Compound  Symmetry  System  Method  Remark  Result
cubic GaP  F-43m  magnesium replacing gallium at the intrinsic stacking fault on the (111) plane, in the q = -1 charge state  r2SCAN (VASP)  not checked against measurements; uncertain by about 0.005 eV from the potential step across the fault  dopant segregation energy at the site closest to the fault plane, taken from the side of the polar fault with the lower dopant energy, negative values meaning segregation is favored -0.051 eV
AlAs  F-43m  B on Al's site at the intrinsic stacking fault on (111), charge 0  r2SCAN meta-GGA  not checked against measurements  segregation energy at the site closest to the fault plane (negative = bound) 0.033 eV; segregation energy at the lowest-energy site near the fault (negative = bound) -0.009 eV; Δγ per 1% of sites (dilute random solution estimate) 0.1 mJ/m²
Zn in place of one Co atom 3.0 Å below the Co/Si-terminated CoSi(100) surface  -  -  r2SCAN+rVV10 on rescaled rev-vdW-DF2 geometries  the same calculation in rev-vdW-DF2 missed its lab check on pure metals; the slab may have a lower magnetic state  energy of segregation from the corresponding site 4.3 Å deep to this site (negative if favorable) -0.35 eV
cubic SiC  F-43m  B_Si at the (111) extrinsic stacking fault, in the q = -1 charge state  PBEsol on r2SCAN geometries  not checked against measurements  dopant segregation energy at the site closest to the fault plane, taken from the side of the polar fault with the lower dopant energy, negative values meaning segregation is favored 0.107 eV; minimum segregation energy over sites near the planar fault, for the side of the polar fault on which the defect has the lower energy, negative if bound to the fault 0.016 eV
single Ga-for-Si substitution 3.1 Å beneath the terminating Ni layer of δ-Ni2Si(100)  -  unit cell with b < a < c  r2SCAN+rVV10 on rescaled rev-vdW-DF2 geometries  the same calculation in rev-vdW-DF2 missed its lab check on pure metals  energy of segregation from the corresponding site 3.5 Å deep to this site (negative if favorable) 0.06 eV
cubic Ag  Fm-3m  interstitial H atom at an intrinsic stacking fault (ISF) on (111)  PBEsol on rescaled r2SCAN geometries (VASP)  not checked against measurements  minimum segregation energy over the fault sites (E_seg < 0 when bound) -0.027 eV
cubic Al3Sc  Pm-3m  Zr replacing Al at an intrinsic superlattice stacking fault with (111) fault plane, fault vector 1/3[-1-12]  r2SCAN meta-GGA  not checked against measurements  segregation energy at the site closest to the fault plane (negative = bound) -0.152 eV; segregation energy at the lowest-energy site near the fault (negative = bound) -0.236 eV; Δγ per 1% of sites (dilute random solution estimate) -20.0 mJ/m²
cubic Si  Fd-3m  carbon replacing silicon at the intrinsic stacking fault on the (111) plane, in the q = 0 charge state  r2SCAN meta-GGA  not checked against measurements  segregation energy at the site closest to the fault plane (negative = bound) 0.059 eV; segregation energy at the lowest-energy site near the fault (negative = bound) 0.003 eV; Δγ per 1% of sites (dilute random solution estimate) -1.2 mJ/m²